DFT results

Within DFT (r2SCAN), orthorhombic ordered ZnS0.75Se0.25 (#25) is found to have a lowest zone-centre optic mode frequency (negative when imaginary) of 69.93 cm-1, a relative permittivity ε_r (electronic contribution, averaged over directions) of 5.671 and an orientationally averaged refractive index in the long-wavelength limit of 2.381.
orthorhombic CrRh (#51) was studied in DFT (PBEsol) (remark: doubtful), where its lowest zone-centre optic mode frequency (negative when imaginary) equals -35.12 cm-1.
SiBr4 (I-42m) was studied in rVV10, where its lowest zone-centre optic mode frequency (negative when imaginary) equals 42.24 cm-1.
Within DFT (PBEsol), perovskite strontium ferrate(IV) is found to have a lowest zone-centre optic mode frequency (negative when imaginary) of 165.3 cm-1.